First-principles data

When Ga₃Al₅As₈ (space group R3m) is calculated with PET-OMAD-S (machine-learned potential), the κ_l,avg (300 K) is 28.00 W m⁻¹ K⁻¹, the lattice thermal conductivity perpendicular to the c axis at room temperature is 31.22 W m⁻¹ K⁻¹, the κ_L along the c axis at room temperature is 21.57 W m⁻¹ K⁻¹ and the κ_l,avg (300 K, no isotope scattering) is 28.23 W m⁻¹ K⁻¹.
We ran HSE06 hybrid DFT on Nb4Al3 (space group P6/mmm) and found that its atomic volume is 16.6 Å^3/atom.
We ran HSE06 hybrid DFT on BeCdSe₂ (space group P-4m2) (+0.5% biaxial strain parallel to (001)) and found that its calculated E_g is 2.51 eV.
When Ru₂GaAl (space group Fm-3m) is calculated with DFT (PBEsol), the room-temperature resistivity is 8.9 μΩ-cm.
When CdCN2 (space group R-3m) (-1% biaxial strain in the (0001) plane) is calculated with GW (G0W0 from HSE06), the calculated direct band gap is 4.317 eV.
We ran r2SCAN meta-GGA on Rb₂PbSe₂O₈ (space group R-3m) and found that its average electron effective mass is 0.60 mₑ.
We ran DFT (PBEsol) on CoMn2Ni (space group P4/mmm) (on the lattice of CoPt2Ni) (remark: without LO-TO splitting) and found that its highest Γ-point phonon frequency is 262 1/cm.
When Li₂RaGeSe₄ (space group I-42m) (-1.6% biaxial strain parallel to (001)) is calculated with r²SCAN+D3(BJ)-ATM, the E_strain is 2.943 meV/atom and the average in-plane stress (tensile positive) is -1.116 GPa.
We ran r2SCAN meta-GGA on Mg₄Te₂SSe (space group Pmm2) and found that its atomic volume is 28.8 Å^3/atom.
When ScAuTe₂ (space group R-3m) is calculated with OFR2, the E_f is -0.74 eV/atom.
When NiCuAl (space group Amm2) is calculated with r2SCAN meta-GGA, the atomic volume is 13.8 Å^3/atom.
We ran r2SCAN meta-GGA on Ti₃WAl₄ (space group C2/m) and found that its average DOS within approximately ±0.2 eV of the Fermi level is 0.656 states/eV per atom.
We ran DFT (PBEsol) on LiTaN₂ (space group I-42d) and found that its E_f is -1.05 eV/atom.
When Ca3La3AsP2S3 (space group Cm) is calculated with DFT (PBEsol), the aggregate compressional wave velocity V_P is 5.215 km s⁻¹, the isotropic aggregate V_S is 3.036 km s⁻¹ and the Debye temperature Θ_D from the average sound velocity is 341.8 K.
When K₂CaZrS₄ (space group P2/m) is calculated with r2SCAN meta-GGA, the average electron effective mass is 0.66 mₑ.
When Sr2IBr3 (space group P-4m2) is calculated with DFT (PBEsol), the min. optical phonon freq. at Γ (imag. as negative) is 26.34 1/cm.
When Ag2TeCl6 (space group R-3) is calculated with rVV10 (remark: without LO-TO splitting), the highest Γ-point phonon frequency is 256 1/cm.
When Ba₃Zn₃AsP₂H₃ (space group R3) is calculated with r2SCAN meta-GGA, the calculated direct band gap is 1.898 eV.
When TaRhCoCu (space group F-43m) is calculated with PET-OMat-S (machine-learned potential), the E_f is -0.25 eV/atom.
When Ni₃InSn₂ (space group P6/mmm) (-1.5% biaxial strain parallel to (0001)) is calculated with DFT-LDA, the average DOS within approximately ±0.2 eV of the Fermi level is 0.379 states/eV per atom.
We ran HSE06 hybrid DFT on WMoSi2 (space group P4mm) and found that its calculated E_g is 0.00 eV.
We ran TM on Cd₄HgSeTe₄ (space group I-4) (remark: doubtful: it includes the strain energy of another functional's geometry) and found that its E_f is -0.31 eV/atom.
When SnMoS₄ (space group R3m) is calculated with HSE06+D3(BJ), the E_f is -0.57 eV/atom.
We ran PET-MAD-S 1.6 (machine-learned potential) on Pb₃MgS₄ (space group R-3m) and found that its elastic tensor component C44 is 41.43 GPa, its Hill-averaged Poisson ratio is 0.291, its aggregate compressional wave velocity V_P is 3.881 km s⁻¹, its isotropic aggregate V_S is 2.107 km s⁻¹ and its Debye temperature Θ_D from the average sound velocity is 241.2 K.